Calculated properties

Formula	Symmetry	System	Theory	Result
D1a WNi$_{4}$	-	uniaxial [110] strain of +2.4%, laterally clamped	DFT-r2SCAN	lowest Γ-point phonon frequency excluding acoustic modes (imaginary reported as negative) 171.2 cm^-1
tetragonal BaAuIn$_{3}$	I4mm	(110)-plane biaxial strain: +1%	DFT-r2SCAN	lowest Γ-point phonon frequency excluding acoustic modes (imaginary reported as negative) 44.62 cm^-1
BaCaPd	P21/m	on the lattice of BaCaNi	PET-OMat-S (machine-learned potential)	lowest Γ-point phonon frequency excluding acoustic modes (imaginary reported as negative) 63.35 cm^-1
tetragonal Ca$_{3}$CuAg$_{2}$	P4/mmm	-	DFT-PBEsol	lowest Γ-point phonon frequency excluding acoustic modes (imaginary reported as negative) 60.95 cm^-1; ρ$_{ab}$ (phonon-limited, 300 K) 11.99 μΩ cm; c-axis electron-phonon resistivity at 300 K 11.56 μΩ cm; dimensionless electron–phonon coupling λ$_{el}$-ph 0.364; electronic mean free path at T = 300 K 8.556 nm
Zn2GaAl3O8	R-3m	-	DFT-r2SCAN	lowest Γ-point phonon frequency excluding acoustic modes (imaginary reported as negative) 186.1 cm^-1; isotropic average of the lattice thermal conductivity tensor at 300 K 26.34 W/(m·K); κ$_{L}$ (⊥ c, 300 K) 25.67 W/(m·K); lattice thermal conductivity in the c direction at 300 K 27.68 W/(m·K); directionally averaged lattice thermal conductivity at 300 K without isotope scattering 26.98 W/(m·K)
monoclinic W$_{2}$AlGaS$_{8}$	Cm	+6.75% shear, axes [010] and [100]	DFT-PBEsol	lowest Γ-point phonon frequency excluding acoustic modes (imaginary reported as negative) 86.39 cm^-1
AgIn2AsS2	I-4m2	-	DFT-PBEsol	lowest Γ-point phonon frequency excluding acoustic modes (imaginary reported as negative) 37.23 cm^-1
monoclinic Cu$_{3}$Sn$_{4}$	C2/m	-	SevenNet-l3i5 (machine-learned potential)	lowest Γ-point phonon frequency excluding acoustic modes (imaginary reported as negative) 47.71 cm^-1
tetragonal HfPb$_{2}$	P4/nmm	-	SevenNet-l3i5 (machine-learned potential)	lowest Γ-point phonon frequency excluding acoustic modes (imaginary reported as negative) 23.58 cm^-1
monoclinic Ta$_{2}$NbRu$_{6}$Pt$_{3}$	C2/m	at 4 gigapascals	DFT-r2SCAN	lowest Γ-point phonon frequency excluding acoustic modes (imaginary reported as negative) 97.05 cm^-1
monoclinic TlNaTeBr$_{4}$Cl$_{2}$	C2	at the lattice parameters of KNaTeBr$_{4}$Cl$_{2}$	DFT-HSE06	lowest Γ-point phonon frequency excluding acoustic modes (imaginary reported as negative) 16.42 cm^-1
monoclinic Au$_{2}$Ga$_{2}$Te$_{3}$Se	C2	-	SevenNet-l3i5 (machine-learned potential)	lowest Γ-point phonon frequency excluding acoustic modes (imaginary reported as negative) 14.10 cm^-1